Calculated properties

[LDA (VWN)] V7Cr in I4/mmm, point defect Nb_Cr, 1 of 4 replaced: density of states within about 0.4 eV of the Fermi energy = 1.553 states/eV per atom
[HSE06] rock salt SnTe in Fm-3m, point defect Mg_Sn, 1 of 16 replaced: computed largest spacing between adjacent energy levels near the Fermi level = 0.229 eV, computed energy gap between occupied and unoccupied states = 0.229 eV; vs lab value: undoped SnTe (Fm-3m): band gap = 0.3 eV (0 K)
[PBEsol] TaPd3 in Pmmn, (100) surface, 6.8 Å film: WF = 4.9 eV
[LDA] ordered Sn0.625Ge0.375O in Pmm2, two-dimensional crystal, 2 layers thick (remark: doubtful): ionization energy = 4.5 eV
[r²SCAN] LaY2InO in P4/mmm, point defect B_i^{0}, vs. pure elements, 30 atoms/cell: E_form = 0.3 eV
[PBE0] Ba3Si6N2O12 in P-3, point defect As_N, 1 of 4 replaced: computed largest spacing between adjacent energy levels near the Fermi level = 5.605 eV, computed energy gap between occupied and unoccupied states = 5.605 eV; vs lab value: undoped Ba3Si6N2O12 (P-3): optical gap = 5.25 eV (powder, Tauc plot with exponent 1/2, diffuse reflectance)
[HSE06] TiRhPtAu (100) surface in I-4m2, 5.9 Å thick film (remark: doubtful: it includes the strain energy of another functional's geometry): surface energy γ = 2.2 J/m^2
[r²SCAN+D3(BJ)-ATM] Hf3TiMo4N4 in I4mm: computed band gap = 0.0 eV
[HSE06] AgCu2PSe4 in I-42m, (100) surface, 8.6 Å film: CBM depth below vacuum = 4.3 eV
[HSE06] CsGaSe2 in C2/c, point defect V_Cs^{0}, 32-atom supercell (remark: doubtful): net magnetic moment of the simulation cell (spin only) = 1 μB
[optPBE-vdW] Ta3RhCo8 in P2/m: density of states within about 0.4 eV of the Fermi energy = 1.006 states/eV per atom
[r²SCAN] Pt2In3 in P-3m1, point defect Zn_In (11-fold site), 1 of 18 replaced: cell parameter a = 4.549 angstrom, unit-cell parameter c = 5.557 angstrom, ⟨d⟩ from the doped site to its 11 NNs = 2.964 angstrom, change in average atomic volume = -1.003 %
[MS-PBEl] LaZnSn in P6_3/mmc, point defect Hf_La (site 1 of 2), 1 of 12 replaced: density of states within about 0.4 eV of the Fermi energy = 0.325 states/eV per atom
[vdW-DF2] Zr4Au3In in P4/mmm, point defect Au_i^{0}, vs. pure elements, 32 atoms/cell (remark: doubtful: it includes the strain energy of another functional's geometry): E_form = 4.2 eV
[PBEsol] W4Rh5Zn in P4/mmm, (101) surface, 10.9 Å film: surface energy γ = 3.2 J/m^2
[optB88-vdW] SbS in P-3m1, point defect As_Sb (site 2 of 3), 1 of 24 replaced: computed energy gap between occupied and unoccupied states = 0.000 eV
[PBEsol+DMFT] Co4PtNi4 (110) surface in I4/mmm, 15.9 Å thick film: largest lasting magnetic moment of any d shell in the paramagnetic regime = 1.754 μB, largest equal-time local magnetic moment of any d shell = 1.924 μB, quasiparticle mass renormalisation = 4.247
[r²SCAN] RbScHgBr6 in P312, (11-20) surface, 3.5 Å film: computed band gap = 3.5 eV
[HSE06] Ge3Si in R3m, In substituting for Ge (site 1 of 6), 1 in 24 (remark: doubtful: it includes the strain energy of another functional's geometry): substitution energy E_sub = 1.1 eV
[DD-RSH-CAM] reidite (ZrSiO4) in I4_1/a: computed largest spacing between adjacent energy levels near the Fermi level = 7.503 eV, computed energy gap between occupied and unoccupied states = 7.503 eV; vs lab value: ZrSiO4 (phase not stated): band gap = 6.5 eV (approximate)
[r²SCAN+D3(BJ)-ATM+SOC] Mo3S2Se3Te in Cm, two-dimensional crystal, 1-layer: CBM effective mass = 0.50 m₀
[PBEsol] Zr2Ta2WC5 in C2/m, point defect H_i^{0}, vs. pure elements, 30 atoms/cell (remark: doubtful: it relaxed to a cell whose proportions differ from the given one's by over 8%): E_form = 1.4 eV
[r²SCAN] rutile GeO2 in P4_2/mnm, point defect Mg_Ge, 1 of 8 replaced (remark: doubtful): substitution energy E_sub = 2.0 eV
[EAM (force field)] FePd3Cu (001) surface in Cmcm, 7.7 Å thick film: surface energy γ = 1.7 J/m^2